First-principles data

At the PBEsol level, K2PdPbO4 in #119 shows a calculated Eg of 0.00 eV.

At the HSE06 level, HfZrSSe3 in P3m1 shows a calculated Eg of 0.92 eV.

According to PBEsol, YAgGe in #189 (-2% axial strain in the [11-20] direction) has a calculated Eg of 0.00 eV.

According to PBEsol, ZrGeSi2O8 in #12 has a calculated Eg of 2.99 eV.

Experimentally, unstrained SnTe (NaCl type, Fm-3m) has a band gap of 0.18 eV (300 K). At the HSEsol level, SnTe in #166 (with the lattice vectors of GeTe) shows a calculated Eg of 0.00 eV.

At the HSE06 level, a 2D form of MoSnSe4 (with the lattice vectors of VSnSe4) shows a calculated Eg of 0.00 eV.

According to rev-vdW-DF2, Zr2S3Se in #156 has a calculated Eg of 0.41 eV.

According to LDA, MnCoNi4Al4 in #99 (biaxial ε∥ = +2%, (001) plane) has a calculated Eg of 0.00 eV.